1. SrMg2PtGe (I4mm), (100) surface, 6.6 Å film: SG4 vacuum work function 3.22 eV
2. Al4LaY5 (No. 123), (101) face, 10.5 Å thick: hybrid DFT (HSE06) vacuum work function 3.51 eV
3. CrP2, thin film exposing the (100) face, ~7 Å thick, outermost Cr replaced by W: BEEF-vdW vacuum work function 4.81 eV
4. Ag5Se4Sr (No. 71), (100) face, 4.2 Å thick: hybrid DFT (HSE06) vacuum work function 5.21 eV
5. L12 Pd3V, (111) face, 4.4 Å thick: r2SCAN+SOC vacuum work function 4.82 eV
6. As2Hg (No. 164), (10-11) face, 5.6 Å thick: hybrid DFT (HSE06) (remark: doubtful) vacuum work function 4.53 eV
7. CrMo4W4 (No. 69), (100) face, 8.8 Å thick: HSE12s vacuum work function 4.80 eV
8. In2NZr4 (No. 141), (001) face, 13.8 Å thick: DFT-PBEsol vacuum work function 3.81 eV
9. Ba3LaO4 (I4/mmm), (100) surface, 8.0 Å film: hybrid DFT (HSE06) vacuum work function 2.52 eV
10. GeIrMgRu (No. 216), (110) face, 4.3 Å thick: DFT-PBEsol vacuum work function 4.20 eV
11. AsP3, Pb(As) in a sheet, 1 out of 12: DFT (LDA) (remark: doubtful) vacuum work function 5.38 eV
12. Cu2MgSc, thin film exposing the (10-10) face, ≈11-Å-thick layer with the outermost Cu substituted by Ag, indices in the ordered crystal's lattice basis: hybrid DFT (HSE06) vacuum work function 3.81 eV
13. Ag3Mg3Zn2 (No. 71), (010) face, 11.2 Å thick: HSEsol vacuum work function 4.17 eV
14. CaLa2Te3, thin film exposing the (10-10) face, thickness ≈ 12 Å, indexed as {211} in the underlying cubic cell, Lu substituted for the outermost La: hybrid DFT (HSE06) vacuum work function 3.69 eV
15. TiMoReS6, sheet: DFT (LDA) vacuum work function 5.73 eV
16. AlAu2Ti, thin film exposing the (110) face, thickness t ≈ 9 Å: DFT (r2SCAN) vacuum work function 4.37 eV
17. MnSi2 (No. 139), (001) face, 3.7 Å thick: BLYP+SOC vacuum work function 4.42 eV
18. Ru3W (No. 139), (100) face, 3.8 Å thick: DFT-PBEsol vacuum work function 4.70 eV
19. HfNb2Se6 (No. 12), two-dimensional structure, 1 layer thick: r2SCAN+SOC vacuum work function 5.27 eV
20. pyrite LiO2, (001) face, 12.0 Å thick: HISS vacuum work function 6.39 eV
21. Mo3S4Se4Ta, N(S) (site 2 of 4) in a sheet, 1 out of 12: DFT (r2SCAN) (remark: doubtful) vacuum work function 5.56 eV
22. KRhSe2 (R-3m), (11-20) surface, 3.9 Å film: DFT-PBEsol (remark: doubtful) vacuum work function 3.73 eV
23. Al2InPd8 (No. 12), (100) face, 6.4 Å thick: DFT (r2SCAN) vacuum work function 4.64 eV
24. Sc6As2S (C2/m), (110) surface, 10.6 Å film: optPBE-vdW vacuum work function 3.59 eV